First-principles data

r²SCAN gives Sr2PtAuIn4 in Amm2 a wavelength (dip in reflectance) of 630 nm and a reflectance (dip in reflectance) of 50 %.

r²SCAN+rVV10 gives MgSb in Pbca, #61 an electron mass (along a) of 0.27 m_e, an electron mass (along b) of 0.36 m_e and an electron mass (along c) of 0.41 m_e.